Computed values

## Mg14ZnIn (Amm2)
DFT-PBE results
density of states within about 0.4 eV of the Fermi level: 0.379 states/eV per atom

## CuAu-ordered InGaP2 (P-4m2), +1.5% uniaxial strain along [110]
DFT-PBEsol results
energy relative to the unstrained cell: 1.123 meV/atom
uniaxial stress, positive in tension: 1.121 GPa